Computed values

r2SCAN meta-GGA gives Bi₃Ba₂RbO₉ (P3̄m1, No. 164) a shortest Bi–O distance of 2.15 Å, a shortest Ba–O distance of 2.96 Å and a shortest Rb–O distance of 3.05 Å.
r2SCAN+rVV10 gives Th₂Rb₂S₅ (Cmce, No. 64) a shortest Th–S distance of 2.76 Å and a shortest Rb–S distance of 3.30 Å.
r2SCAN meta-GGA gives Bi₂InPd₈ (Immm, No. 71) a shortest Pd–Bi distance of 2.79 Å, a shortest Pd–In distance of 2.80 Å and a shortest Pd–Pd distance of 2.81 Å.
r2SCAN meta-GGA gives RuCo₂Mo (P4/mmm, No. 123) a shortest Co–Ru distance of 2.60 Å and a shortest Mo–Co distance of 2.60 Å.
r2SCAN meta-GGA gives Cu₂Mg₂CaGe₂ (R3̄m, No. 166) a shortest Cu–Ge distance of 2.46 Å, a shortest Mg–Cu distance of 2.71 Å and a shortest Ca–Ge distance of 3.19 Å.
r2SCAN meta-GGA predicts that Ga₄La₃Ba₅O₁₆ (P1, No. 1) has a shortest Ga–O distance of 1.82 Å, a shortest La–O distance of 2.37 Å and a shortest Ba–O distance of 2.52 Å.
r2SCAN meta-GGA gives Zr₄MnS₈ (F4̄3m, No. 216) a shortest Mn–S distance of 2.39 Å and a shortest Zr–S distance of 2.54 Å.
r2SCAN meta-GGA predicts that ScTi2S4 (C2/m) has a shortest Ti–S distance of 2.42 Å and a shortest Sc–S distance of 2.56 Å.
r2SCAN meta-GGA predicts that Ga₃RhZr₂ (Cm, No. 8) has a shortest Rh–Ga distance of 2.46 Å, a shortest Ga–Ga distance of 2.52 Å and a shortest Zr–Ga distance of 2.90 Å.
r2SCAN meta-GGA gives SnPtNb₁₄ (Cmmm, No. 65) a shortest Nb–Nb distance of 2.80 Å, a shortest Nb–Pt distance of 2.83 Å and a shortest Nb–Sn distance of 2.87 Å.
r2SCAN meta-GGA gives AuCu₆Rh (P4/mmm, No. 123) a shortest Cu–Cu distance of 2.58 Å, a shortest Rh–Cu distance of 2.58 Å and a shortest Cu–Au distance of 2.61 Å.
r2SCAN meta-GGA predicts that Cu3Au4Ga (Cmmm) has a shortest Cu–Cu distance of 2.46 Å, a shortest Cu–Ga distance of 2.48 Å and a shortest Cu–Au distance of 2.61 Å.